First-principles data

* MoW6 (C2/m, #12), (110) facet, thickness t = 13.0 Å: r2SCAN+SOC density of states within about 0.2 eV of the Fermi level 0.585 states/eV per atom
* NiSi (Pmmn), (100) surface, 4.4 Å film: r2SCAN+rVV10 density of states within about 0.2 eV of the Fermi level 0.318 states/eV per atom
* Hg2Ca3, slab model of the (100) surface, film thickness ~8 Å: PBE+D4 (remark: doubtful) density of states within about 0.2 eV of the Fermi level 0.687 states/eV per atom
* CoNi2Si6 (Immm): DFT-PBE density of states within about 0.2 eV of the Fermi level 0.149 states/eV per atom
* Ni2CuZn (Fm-3m), (110) surface, 8.1 Å film: DFT-PBEsol (remark: doubtful) density of states within about 0.2 eV of the Fermi level 0.618 states/eV per atom
* CrB-type calcium monosilicide (Cmcm, #63), (001) facet, thickness t = 3.9 Å: DFT-PBEsol density of states within about 0.2 eV of the Fermi level 1.213 states/eV per atom
* Ti2CN (R-3m, #166), (11-20) facet, thickness t = 6.0 Å: r2SCAN+D3(BJ)-ATM (remark: doubtful) density of states within about 0.2 eV of the Fermi level 0.517 states/eV per atom
* WSiC2 (R3m, #160): DFT-PBE density of states within about 0.2 eV of the Fermi level 0.402 states/eV per atom, mean Fermi velocity 3.349 10⁵ m/s, shear modulus (Hill average) 115.5 GPa, Young's modulus (Hill average) 294.9 GPa, elastic constant C11 415.8 GPa, elastic constant C12 127.0 GPa
* rock salt lutetium monosulfide, (110) facet, thickness t = 9.4 Å: DFT-PBEsol (remark: doubtful) density of states within about 0.2 eV of the Fermi level 0.664 states/eV per atom
* CuAl (C2/m, #12), (001) facet, thickness t = 13.0 Å: DFT-PBE density of states within about 0.2 eV of the Fermi level 0.262 states/eV per atom
* ZnNa6Ge2 (C2/m, #12), (010) facet, thickness t = 5.2 Å: DFT-r2SCAN density of states within about 0.2 eV of the Fermi level 0.235 states/eV per atom
* polar lithium osmate, (11-20) facet, thickness t = 7.6 Å: DFT-PBEsol density of states within about 0.2 eV of the Fermi level 0.429 states/eV per atom
* L12 Rh3Hf, (111) facet, thickness t = 4.5 Å: DFT-r2SCAN density of states within about 0.2 eV of the Fermi level 1.059 states/eV per atom
* HfMoN2 (P-6m2), (11-20) surface, 9.1 Å film: DFT-PBE density of states within about 0.2 eV of the Fermi level 0.556 states/eV per atom
* GeSi2C2Sn (Cm), (010) surface, 5.2 Å film: DFT-PBEsol density of states within about 0.2 eV of the Fermi level 0.400 states/eV per atom
* tungsten disilicide, slab model of the (0001) surface, about 9 Å thick, with molybdenum in place of the outermost tungsten: DFT-PBEsol density of states within about 0.2 eV of the Fermi level 0.483 states/eV per atom
* Pt3Li2B (P4332, #212), (001) facet, thickness t = 10.1 Å: r2SCAN+rVV10 density of states within about 0.2 eV of the Fermi level 0.248 states/eV per atom
* TiGeSi (F222, #22), (110) facet, thickness t = 4.3 Å: DFT-PBEsol density of states within about 0.2 eV of the Fermi level 0.527 states/eV per atom
* AuCd (R-3m), (11-20) surface, 10.5 Å film: DFT-PBEsol density of states within about 0.2 eV of the Fermi level 0.409 states/eV per atom
* CoRe3, slab model of the (10-10) surface, about 9 Å thick, with tungsten in place of the outermost rhenium: DFT-PBE density of states within about 0.2 eV of the Fermi level 1.115 states/eV per atom
* Co2B (I4/mcm), (101) surface, 6.4 Å film: DFT-PBE density of states within about 0.2 eV of the Fermi level 1.208 states/eV per atom, spin polarisation near the Fermi level -59.93 %, largest spin moment on one atom 1.340 μB
* tantalum disilicide, slab model of the (0001) surface, film thickness ~9 Å: DFT-PBE density of states within about 0.2 eV of the Fermi level 0.739 states/eV per atom
* nickel germanide, slab model of the (100) surface, about 8 Å thick, with silicon in place of the outermost germanium: DFT (LDA) density of states within about 0.2 eV of the Fermi level 0.524 states/eV per atom
* indium (Im-3m, #229), (110) facet, thickness t = 21.5 Å: DFT-PBEsol density of states within about 0.2 eV of the Fermi level 0.453 states/eV per atom
* SnLi (P2/m, #10): DFT-PBE density of states within about 0.2 eV of the Fermi level 0.288 states/eV per atom
* iron palladium (P63/mmc, #194): DFT-PBEsol density of states within about 0.2 eV of the Fermi level 0.768 states/eV per atom, mean Fermi velocity 3.778 10⁵ m/s, spin polarisation near the Fermi level -62.90 %, largest spin moment on one atom 2.852 μB [measured: FePd (CuAuI type, P4/mmm): ordered moment = 2.85 μB (for Fe)]
* MoPBr (R3m): DFT-PBE density of states within about 0.2 eV of the Fermi level 0.174 states/eV per atom, mean Fermi velocity 3.093 10⁵ m/s
* ScNb (P-6m2), (11-20) surface, 4.6 Å film: DFT-PBE density of states within about 0.2 eV of the Fermi level 1.632 states/eV per atom
* D0a Ni3Ta, (001) facet, thickness t = 9.1 Å: DFT-PBEsol density of states within about 0.2 eV of the Fermi level 0.628 states/eV per atom
* Ta3V2C5 (Immm): DFT-PBEsol density of states within about 0.2 eV of the Fermi level 0.436 states/eV per atom
* FeB-type TiSi (Pnma), (001) surface, 10.0 Å film: WC density of states within about 0.2 eV of the Fermi level 0.865 states/eV per atom
* MoZrSe2Te2 (Cm, #8): rev-vdW-DF2 density of states within about 0.2 eV of the Fermi level 0.540 states/eV per atom